DFT results

compound; space group; case; method; computed widest gap near the Fermi level [eV]; computed gap between filled and empty levels [eV]; experiment
Ga5Al3P5As3; Pm; Se substituting for P (site 5 of 5), 1 in 10; vdW-DF2; 0.211; 0.000; -
wurtzite magnesium telluride; -; Be-for-Mg substitution, x_Be = 12.5%; rev-vdW-DF2; 2.310; 2.310; undoped MgTe (β, wurtzite, P63mc): band gap = 3.49 eV (direct)